With PBE force theorem, mean field, we obtain for Fe3P in I-4 (transition: Curie) a Curie temperature TC in the mean-field approximation (force theorem) of 1323 K.